Computed values

Calculations on BaZr(BO3)2 (barium zirconium borate) (space group No. 167) with evGW0 from r2SCAN yield a least direct gap by evGW0 of 7.53 eV.

Calculations on Pa-3 CoS2(100) on Ibam Na3AgO2(001) with r2SCAN+rVV10 with HSE06 band edges (remark: this method failed a lab check: a barrier's change between two metals on one substrate) yield an electron barrier of 1.94 eV and a hole barrier of 0.354 eV.

With r2SCAN+rVV10, we obtain for the Fm-3m Al(100)/I4/mmm K2MgH4(001) interface (remark: this method failed a lab check: work of separation) a work of separation of 0.283 J/m².

With r2SCAN+rVV10, we obtain for the P6_3/mmc NbSe2(0001)/R-3m Sb2Te2Se(0001) interface a shortest distance across of 3.47 Å and an interface dipole of 0.864 eV.

With r2SCAN with HSE06 band edges, we obtain for Ni3V on amorphous ZrO2 (remark: a learned potential made the glass; doubtful) a hole barrier of 3.57 eV.

With r2SCAN+rVV10, we obtain for the C2/m Gd3BiO3(100)/R-3m Ba3Nb2O8(01-12) interface a work of separation of 1.24 J/m², a shortest distance across of 2.27 Å and an interface dipole of 1.18 eV.

With r2SCAN+rVV10 with HSE06 band edges, we obtain for Pm-3m SrTiO3(110) on Fm-3m CaF2(110) a valence offset (film less substrate) of 3.13 eV and a conduction offset (film less substrate) of -3.03 eV.

Calculations on a film of Fm-3m Pt(100) on I4_1/a SrZnF4(001) with r2SCAN+rVV10 with HSE06 band edges (remark: this method failed a lab check: a barrier's change between two metals on one substrate) yield an electron barrier of 2.66 eV and a hole barrier of 5.00 eV.

With r2SCAN+rVV10, we obtain for the I4/mmm ZrH2(101)/Fm-3m Au(111) interface a work of separation of 2.23 J/m², a shortest distance across of 2.36 Å and a contact potential of -1.30 eV.

Calculations on I4/mmm TiAl3(001) on Fm-3m GeTe(100) with r2SCAN+rVV10 yield a shortest distance across of 2.64 Å and an interface dipole of 0.119 eV.

With r2SCAN+rVV10, we obtain for the Fm-3m Pt(100)/P4mm BaTiO3(100) interface (remark: this method failed a lab check: work of separation) a work of separation of 2.09 J/m².

Calculations on the P-6m2 WC(10-10)/Pm-3m AuZn(100) interface with r2SCAN+rVV10 yield a work of separation of 2.86 J/m², a shortest distance across of 2.02 Å and a contact potential of 1.42 eV.

With r2SCAN+rVV10, we obtain for the I4/mmm TiAl3(001)/I-42d SiO2(001) interface a shortest distance across of 1.81 Å.

With r2SCAN+rVV10, we obtain for P63/mmc Mg(0001) on P-3m1 CaMg2Bi2(0001) a shortest distance across of 2.96 Å and an interface dipole of 0.335 eV.

Calculations on the I4_1/amd TiO2(101)/Cmcm Ta3N5(001) interface, fit 2 with r2SCAN+rVV10 yield a work of separation of 1.47 J/m², a shortest distance across of 1.90 Å and an interface dipole of 1.04 eV.

With DFT (r2SCAN), we obtain for PrPd2Si2 (space group No. 139) a volume of 18 Å³ per atom.

With DFT (r2SCAN), we obtain for Au3In (space group No. 59) a bulk modulus of 127 GPa.

With DFT (r2SCAN), we obtain for Ti5O (space group No. 15) a net moment of 0.0 μB per atom.

Calculations on Fm-3m PbTe(110) on P-4m2 Si3Ge(112) [diamond structure (110)] with r2SCAN+rVV10 with HSE06 band edges yield a valence offset (film less substrate) of -0.165 eV and a conduction offset (film less substrate) of -0.605 eV.

Calculations on 1L-BiBrTe/1L-PtTeS with r2SCAN+rVV10 with HSE06 band edges yield an electron barrier from the lower sheet into the upper of 0.550 eV.

Calculations on the Pm-3m BaMoO3(100)/Fm-3m NbN(100) interface with r2SCAN+rVV10 yield a work of separation of 1.92 J/m², a shortest distance across of 2.12 Å and a contact potential of -0.192 eV.

With r2SCAN+rVV10 with HSE06 band edges, we obtain for P-3m1 Nd2O2S(01-11) on I-42d CuGaS2(101) (remark: 4f levels left out) a valence offset (film less substrate) of -0.990 eV and a conduction offset (film less substrate) of 0.718 eV.

With r2SCAN+rVV10, we obtain for the Fm-3m Pt(111)/P4/mbm Hf3Si2(100) interface a work of separation of 5.82 J/m², a shortest distance across of 2.34 Å and a contact potential of 2.37 eV.

With r2SCAN+rVV10, we obtain for the P-1 In4Sn3O12(001)/R-3c Al2O3(0001) interface a work of separation of 1.86 J/m², a shortest distance across of 1.77 Å and an interface dipole of 0.421 eV.

With r2SCAN+rVV10, we obtain for the Pmmn RuB2(001)/I4_1/a NbO2(100) interface a shortest distance across of 2.07 Å and an interface dipole of -0.250 eV.

Calculations on P6_3mc BeO(10-10) on R3m InSe(0001) with r2SCAN+rVV10 with HSE06 band edges yield a valence offset (film less substrate) of -2.87 eV and a conduction offset (film less substrate) of 5.60 eV.

Calculations on the Pnma PtSi(100)/P6_3/mmc YCuO2(11-20) interface, fit 3 with r2SCAN+rVV10 yield a shortest distance across of 1.67 Å and an interface dipole of 2.70 eV.

Calculations on the P6/mmm LaZn5(10-10)/I4/mmm In(110) interface with r2SCAN+rVV10 yield a work of separation of 1.71 J/m², a shortest distance across of 2.78 Å and a contact potential of -0.949 eV.

With r2SCAN+rVV10 with HSE06 band edges, we obtain for Fm-3m CaTe(100) on Fm-3m Xe(100) a valence offset (film less substrate) of 4.08 eV and a conduction offset (film less substrate) of -0.867 eV.

With r2SCAN+rVV10 with HSE06 band edges, we obtain for P3121 GeO2(10-11) on Ia-3 Ho2O3(100) (remark: 4f levels left out) a valence offset (film less substrate) of -2.28 eV and a conduction offset (film less substrate) of -2.39 eV.

Calculations on Ba8Zr3Sb4O24 (space group No. 139) with DFT (r2SCAN) yield a density of 6.52 g/cm³, an energy above competing phases of -39 meV/atom and a cohesive energy of 5.72 eV/atom.

Calculations on the R-3m Sr3V2O8(01-12)/P6_3mc InN(10-10) interface with r2SCAN+rVV10 yield a work of separation of 1.50 J/m², a shortest distance across of 2.17 Å and an interface dipole of -1.55 eV.